DFT results

formula, space group, case, method, "Δr(Er) from the lattice site, q = +1 [angstrom]"
rutile SnO2, "P42/mnm, #136", erbium substitutional on tin, DD-RSH-CAM, 0.34